delta-TiH₂, -1% equibiaxial strain in (001) by AM05 => ρλ perpendicular to the c-axis 12.84 10⁻¹⁶ Ω m², c-axis resistivity scaling figure of merit (ρ_0λ) 12.76 10⁻¹⁶ Ω m²
AlB2-type TaB₂ by revPBE => ρλ perpendicular to the c-axis 5.857 10⁻¹⁶ Ω m², c-axis resistivity scaling figure of merit (ρ_0λ) 5.582 10⁻¹⁶ Ω m²